First-principles data

Calculations on the N-vacancy pair (N<sub>O</sub>–v<sub>O</sub>) in Mg1 O1 (charge +2, spin 1/2, about C2 symmetry, nucleus: Mg with 5 O at 2.08 to 2.13 Å and 1 N at 2.22 Å, 2.22 Å from the atom with the most spin, mean of 2 alike) with HSE (remark: the isotropic part lacks core polarization) yield a magnesium-25 hyperfine interaction along the principal axis of weakest coupling of 2.18 MHz, a ²⁵Mg A-tensor eigenvalue ranked second by absolute value of 2.73 MHz and a largest-magnitude principal value of the ²⁵Mg hyperfine tensor of 2.75 MHz.